First-principles data

[r2SCAN] Au₃CaSi (P4/nmm): plasma energy = 5.25 eV, root mean square (RMS) electron velocity on the Fermi surface = 7.36 ×10⁵ m/s, ρλ = 14.0 ×10⁻¹⁶ Ω m², smallest intraband plasma frequency = 4.94 eV, largest intraband plasma frequency = 5.82 eV, electrical resistivity times electron mean free path (ρ·λ) for transport along the best axis = 10.9 ×10⁻¹⁶ Ω m²
[r2SCAN] PtLi₂H₂ (Immm): plasma energy = 4.44 eV, root mean square (RMS) electron velocity on the Fermi surface = 10.8 ×10⁵ m/s, ρλ = 27.9 ×10⁻¹⁶ Ω m², smallest intraband plasma frequency = 1.02 eV, largest intraband plasma frequency = 5.93 eV, electrical resistivity times electron mean free path (ρ·λ) for transport along the best axis = 16.1 ×10⁻¹⁶ Ω m²
[r2SCAN] Sr4Pd2Al3 (C2/m): plasma energy = 3.11 eV, root mean square (RMS) electron velocity on the Fermi surface = 4.42 ×10⁵ m/s, ρλ = 25.5 ×10⁻¹⁶ Ω m², smallest intraband plasma frequency = 2.32 eV, largest intraband plasma frequency = 4.02 eV, electrical resistivity times electron mean free path (ρ·λ) for transport along the best axis = 17.4 ×10⁻¹⁶ Ω m²
[r2SCAN] GaRu₃La₃ (Cmcm): plasma energy = 2.88 eV, root mean square (RMS) electron velocity on the Fermi surface = 3.40 ×10⁵ m/s, ρλ = 21.8 ×10⁻¹⁶ Ω m², smallest intraband plasma frequency = 2.26 eV, largest intraband plasma frequency = 3.72 eV, electrical resistivity times electron mean free path (ρ·λ) for transport along the best axis = 13.2 ×10⁻¹⁶ Ω m²